First-principles data

| crystal | space group | method | result |
|---|---|---|---|
| ThRu4Sb12 | Im-3 | r²SCAN | EFG V_zz (Th) 0.00 ×10²¹ V/m²; EFG V_zz (Ru) 4.92 ×10²¹ V/m²; (V_xx − V_yy)/V_zz at the Ru site 0.00; magnitude of the Ru quadrupole coupling constant 54.7 MHz; highest zero-field quadrupole resonance frequency of the Ru nuclei 16.4 MHz; EFG V_zz (Sb) -19.9 ×10²¹ V/m² |
| Y6CoPt2 | P21/c | r²SCAN | EFG V_zz (Co) 1.09 ×10²¹ V/m²; (V_xx − V_yy)/V_zz at the Co site 0.81; magnitude of the Co quadrupole coupling constant 11.0 MHz; highest zero-field quadrupole resonance frequency of the Co nuclei 2.20 MHz |
| C12H14CoN4O4S2 | P-1 | r2SCAN+rVV10 | EFG V_zz (Co) -15.4 ×10²¹ V/m²; (V_xx − V_yy)/V_zz at the Co site 0.30; magnitude of the Co quadrupole coupling constant 157 MHz; highest zero-field quadrupole resonance frequency of the Co nuclei 33.3 MHz |
| K3AuI | P21/m | r2SCAN+rVV10 | EFG V_zz (I) 5.62 ×10²¹ V/m²; (V_xx − V_yy)/V_zz at the I site 0.14; magnitude of the I quadrupole coupling constant 93.4 MHz; highest zero-field quadrupole resonance frequency of the I nuclei 27.9 MHz |
| LiAgF2 | C2/m | r²SCAN | EFG V_zz (Li) 0.03 ×10²¹ V/m²; (V_xx − V_yy)/V_zz at the Li site 0.76; magnitude of the Li quadrupole coupling constant 0.029 MHz; highest zero-field quadrupole resonance frequency of the Li nuclei 0.016 MHz; EFG V_zz (Ag) -14.2 ×10²¹ V/m²; (V_xx − V_yy)/V_zz at the Ag site 0.30 |
| Mg2RhIn | I-4m2 | r²SCAN | EFG V_zz (Rh) -2.35 ×10²¹ V/m²; (V_xx − V_yy)/V_zz at the Rh site 0.00; EFG V_zz (In) -6.19 ×10²¹ V/m²; (V_xx − V_yy)/V_zz at the In site 0.00; magnitude of the In quadrupole coupling constant 116 MHz; highest zero-field quadrupole resonance frequency of the In nuclei 19.3 MHz |
| CoCu2Al3 | P4/mmm | r²SCAN | EFG V_zz (Co) 0.82 ×10²¹ V/m²; (V_xx − V_yy)/V_zz at the Co site 0.00; magnitude of the Co quadrupole coupling constant 8.31 MHz; highest zero-field quadrupole resonance frequency of the Co nuclei 1.78 MHz; EFG V_zz (Cu) -1.08 ×10²¹ V/m²; (V_xx − V_yy)/V_zz at the Cu site 0.00 |
| Ca3H5Cl | Cmcm | r²SCAN | EFG V_zz (Cl) 1.38 ×10²¹ V/m²; (V_xx − V_yy)/V_zz at the Cl site 0.66; magnitude of the Cl quadrupole coupling constant 2.73 MHz; highest zero-field quadrupole resonance frequency of the Cl nuclei 1.46 MHz |
| Ba2MgIn2As4 | C2/m | r2SCAN+rVV10 | EFG V_zz (Ba) -2.62 ×10²¹ V/m²; (V_xx − V_yy)/V_zz at the Ba site 0.37; magnitude of the Ba quadrupole coupling constant 14.9 MHz; highest zero-field quadrupole resonance frequency of the Ba nuclei 7.64 MHz; EFG V_zz (Mg) 2.90 ×10²¹ V/m²; (V_xx − V_yy)/V_zz at the Mg site 0.07 |
| PrPdSn | Pnma | r²SCAN | EFG V_zz (Pd) 4.20 ×10²¹ V/m²; (V_xx − V_yy)/V_zz at the Pd site 0.55; magnitude of the Pd quadrupole coupling constant 67.0 MHz; highest zero-field quadrupole resonance frequency of the Pd nuclei 19.1 MHz; EFG V_zz (Sn) 9.28 ×10²¹ V/m²; (V_xx − V_yy)/V_zz at the Sn site 0.09 |
| LaPdSn2 | Cmcm | r²SCAN | EFG V_zz (La) 5.17 ×10²¹ V/m²; (V_xx − V_yy)/V_zz at the La site 0.51; magnitude of the La quadrupole coupling constant 25.7 MHz; highest zero-field quadrupole resonance frequency of the La nuclei 5.37 MHz |
| Nb2Zn3Al3 | Pmmm | r²SCAN | EFG V_zz (Nb) 0.24 ×10²¹ V/m²; (V_xx − V_yy)/V_zz at the Nb site 0.98; magnitude of the Nb quadrupole coupling constant 1.86 MHz; highest zero-field quadrupole resonance frequency of the Nb nuclei 0.284 MHz |